C2H5* dissociation to C2H4* + H* at the (111) surface of rhodium by harmonic transition-state theory on optB88-vdW//rev-vdW-DF2 (remark: the same calculation in rev-vdW-DF2 missed its lab check on barriers) => log10 of the forward rate constant in s⁻¹ (200 °C) 8.4, log10 of the forward rate constant in s⁻¹ (300 °C) 9.1, log10 of the forward rate constant in s⁻¹ (400 °C) 9.6, log10 of the backward rate constant in s⁻¹ (300 °C, per site at unit coverages) 6.2
pseudomorphic Al0.25Ga0.75N on GaN(0001), Ga atom (bonded to 1 H at 1.83 Å and 4 N at 1.98 to 2.03 Å; bonded to the added H; 6.1 Å into the Al0.25Ga0.75N from the interface at the N face (000-1) of GaN) at interstitial H (charge -1; 5.4 Å into the Al0.25Ga0.75N from the interface at the N face (000-1) of GaN) in a stack by PBEsol ΔSCF on HSE06 geometries (remark: atoms' shifts narrowly missed their lab check; one small model of the interface; the alloy is an ordered stand-in) => core-level Ga 2p binding-energy shift (relative to the same atom without the defect) -0.69 eV, initial-state part of the Ga 2p shift (relative to the same atom without the defect) -0.66 eV, final-state (screening) part of the Ga 2p shift (relative to the same atom without the defect) -0.03 eV
a-InGaZnO (In:Ga:Zn = 1:3:6), Ga atom (bonded to 4 O; 2.29 Å from the defect) at interstitial H (charge -1; as a hydroxyl; nearest metals Ga at 2.3 Å, Zn at 2.4 Å, Zn at 2.7 Å, Zn at 2.8 Å and In at 3.0 Å) by r2SCAN meta-GGA (remark: not checked against measurements; a learned potential made the glass; metals trap two of the electrons, and in HSE06 such forms are almost never as stable as charge +1; without the cell's charged background, about 0.2 eV higher per unit of positive charge; with the core hole its sign may differ) => initial-state Ga 1s binding-energy shift (relative to its element's mean in the defect-free film) 0.34 eV, initial-state Ga 1s binding-energy shift (relative to the same atom without the defect) 0.72 eV
the reaction SiHF* → SiH* + F* on Si/Ti-terminated C54-TiSi2(131) (axes a < b < c) by optB88-vdW//rev-vdW-DF2 (remark: the same calculation in rev-vdW-DF2 missed its lab check; the saddle is mainly another motion than the bond's breaking) => activation barrier from the adsorbed reactant 0.18 eV
amorphous InGaZnO4 of low density (5.24 g/cm³), O atom (neighbours Zn at 1.92 Å (which has 3 O), In at 2.12 Å (5 O), In at 2.22 Å (5 O), In at 2.33 Å (6 O); 2.38 Å from the defect) at an O vacancy holding two H (charge +1; as two H on metals; the missing O was bonded to 2 In and 2 Zn; nearest metals In at 2.0 Å, In at 2.2 Å, Zn at 2.2 Å, Zn at 2.3 Å and Ga at 3.4 Å) by HSE06 on r2SCAN geometries (remark: a learned potential made the glass; this form is never the stable one in HSE06) => isotropic ¹⁷O hyperfine coupling -28.7 MHz, principal ¹⁷O hyperfine value (smallest in size) -4.2 MHz, principal ¹⁷O hyperfine value (middle in size) -4.5 MHz, principal ¹⁷O hyperfine value (largest in size) -77.3 MHz
amorphous SiO2 surface with OH at an areal density of 4.1 nm⁻², C atom (in C3H7ClSi; bonded to 3 H and C) of the adsorbed product of the step O-H* + O-Si(nPr)Cl2* → (O)2Si(nPr)Cl* + HCl (earlier: Si(nPr)Cl3 binds at O-H and loses Cl as HCl), 0.69 nm⁻² coverage by r2SCAN on r2SCAN+rVV10 geometries (remark: one small patch, and a learned potential made the glass; the surface is metastable, as it has a lower form; the product may have lower forms) => Bader charge of C (ground state) 0.03 e, Bader charge of C (with the core hole, counting its charge) -1.10 e, adsorbate's gain of Bader electrons with the core hole (which overstates the charge transfer) 0.06
rock salt GaN with Dy on 8.33% of the cation sites, stress-free, one quasi-random Ga44Dy4N48 cell by r2SCAN+rVV10 => mean Bader charge of Ga 1.72 e, mean Bader charge of Dy 1.95 e, mean Bader charge of N -1.74 e
stack of two oppositely oriented HfSe2 monolayers halfway between the AbC AcB and AbC BaC arrangements, under -4% biaxial strain, stacking listed bottom to top, anions in uppercase by rev-vdW-DF2 (remark: not checked against measurements; rough, as the gap is nearly or fully closed; sensitive to the choice of valence shells) => energy relative to AbC AcB stacking 12.04 meV per unit cell, interlayer spacing between the facing atomic planes 3.169 Å
hydroxylated monoclinic ZrO2(-111), with 4.5 bridging OH per nm², reaction O-H* + MoCp2H2 → O-MoH2(C5H5)* + CpH (MoCp2H2 = bis(cyclopentadienyl)dihydridomolybdenum), 1.33 nm² cell by r2SCAN+rVV10 => length of the new Mo-O bond in the product 1.89 Å
gaseous GaCl2(NEt2), name: dichloro(diethylamido)gallium by B2GP-PLYP-D3(BJ)//ωB97X-D3(BJ) => vertical ionization energy 8.61 eV
octafluorocyclobutane adsorbed on Si(100)-(2×1), with one Cl on each dimer atom, coverage 0.85 per nm², intact by rev-vdW-DF2//r2SCAN+rVV10 (remark: not checked against measurements) => adsorption energy (negative if bound) -0.19 eV
free-standing (110) film of 14 cation layers cut from zinc blende (F-43m) ZnO, 4.5 x 4.5 x 4.5 Å reference cell for hkl, uncovered surfaces by one-shot HSE06 on r2SCAN+rVV10 orbitals and geometries (remark: not checked against measurements) => surface energy (mean of both faces) 1.02 J/m2, energy relative to the bulk wurtzite (P63mc) phase 156.1 meV per cation, energy of the crystal that it was cut from relative to the bulk wurtzite (P63mc) phase 22.6 meV per cation
polar o-HfO2 with 6.25% of the cations replaced by Si, (001)-oriented film at -1% biaxial strain, single Hf30Si2O64 special quasirandom structure by r2SCAN meta-GGA (remark: not checked against measurements) => mean static permittivity (at fixed strain) 23.6, static permittivity normal to the film (at fixed strain) 26.6, mean optical permittivity 4.62, static permittivity along the long axis a (at fixed strain) 18.4, static permittivity along b (at fixed strain) 25.9, static permittivity along the polar axis c (at fixed strain) 26.6
SiH3F* dissociation to SiH3* + F* on Si-terminated PtSi(011) (cell axes ordered b < a < c) by rev-vdW-DF2 => F-Si distance in the transition state (breaking bond) 1.88 Å, magnitude of the transition state's imaginary frequency (rigid slab) 307 cm-1, net Bader charge on the adsorbate in the transition state -0.25 e, zero-point correction to the forward barrier -0.03 eV
V_O + H near the interface of a-Al2O3 on a-InGa3Zn2O8, 0.4 Å into the a-Al2O3 from interface 2 by HISS (remark: one site in one model; includes a wider rearrangement of the stack; a lower structure may be missing; the passivant doesn't stay bonded at the defect; not checked against measurements) => binding energy (positive if bound) relative to a free H atom (Fermi level at the VBM of amorphous InGa3Zn2O8) 5.84 eV, binding energy (positive if bound) relative to a free H atom (Fermi level at mid-gap of amorphous InGa3Zn2O8) 3.94 eV
reaction [AlCl(H2O)5]²⁺ ⇌ [AlCl(OH)(H2O)4]⁺ + H⁺ in aqueous solution by r2SCAN-D4/SMD//B3LYP-D4 with no outer waters and a literature proton hydration energy (remark: the same calculation in ωB97M-V/SMD missed its lab check; the method's mean absolute error on like measurements is 4.0 log units) => pKa at 25 °C -0.2
short-circuited Ru(0001)/Hf0.5Zr0.5O2(111)/Ru(0001) capacitor with a polar Pca2_1 film, 6 cation planes thick, ordered alloy, hcp Ru strained to fit the film, abrupt single-domain model, polarization counted from cubic fluorite, with 1/4 O removed for each outermost cation at its top interface, polarized away from the top interface by HSE06 band edges on the r2SCAN+rVV10 line-up (remark: this method missed its lab check) => electron barrier (interface that the polarization points away from) 2.10 eV, electron barrier (interface that the polarization points toward) 2.46 eV, hole barrier (interface that the polarization points away from) 3.64 eV, hole barrier (interface that the polarization points toward) 3.28 eV
B-Ta2O5 in C2/c, W on Ta's site by r2SCAN with HSE06 band edges (remark: such peaks were too low in GaN) => emission peak if radiative (hole capture at charge 0) 2.82 eV
alpha-Al2O3, As_Al, charge state -2, off-center As, phonon-carrier scattering neglected, directionally averaged by HSE06 (partly with r2SCAN force constants) + T-matrix and Boltzmann transport (remark: the same calculation in r2SCAN missed its lab check on dopants that give free carriers; the defect's scattering is probably a little low) => lattice thermal conductivity at 300 K (1e17 defects/cm³) 37.3 W/(m K), lattice thermal conductivity at 300 K (1e18 defects/cm³) 37.0 W/(m K), lattice thermal conductivity at 300 K (1e19 defects/cm³) 34.7 W/(m K), lattice thermal conductivity at 300 K (1e20 defects/cm³) 24.2 W/(m K), lattice thermal conductivity at 300 K (1e21 defects/cm³) 11.0 W/(m K)
bare Pt(111) slab, reaction BuSH → SBu* + H* (by S-H scission; BuSH = butanethiol), 1.07 nm² supercell by optB88-vdW//r2SCAN+rVV10 (remark: not checked against measurements; its electronic state is in doubt) => reaction energy (from the separated reactants to the adsorbed products) -2.22 eV
SnAuCu in I4/mmm, tetragonal by r2SCAN meta-GGA => lattice constant a 4.1184 Å, lattice constant c 12.7925 Å
gaseous NiClBr, name: bromochloronickel by CCSD(T)//ωB97X-D3(BJ) (remark: not checked against measurements; a ground state's spin is unsure) => adiabatic ionization energy 10.84 eV
isolated system of one neutral sodium atom and one neutral krypton atom, classical trajectories on the repulsive branch of the lowest potential curve found, Na impinging on stationary Kr, laboratory impact energy by scalar-relativistic r2SCAN (remark: not checked against measurements) => nuclear stopping cross section (at 127 eV) 144 eV Å², nuclear stopping cross section (at 382 eV) 238 eV Å², nuclear stopping cross section (at 1274 eV) 390 eV Å², nuclear stopping cross section (at 3823 eV) 527 eV Å²
MgO in Fm-3m, vacancy of Mg next to a vacancy of O, charge +1, spin 1/2, about C4v symmetry, nucleus: Mg with 6 O at 2.06 to 2.15 Å, 2.15 Å from the atom with the most spin, mean of 4 alike by r2SCAN on HSE06 geometries => quadrupole coupling eQVzz/h of ²⁵Mg 2.17 MHz, net spin on the atom (in its Voronoi cell) -0.005 electrons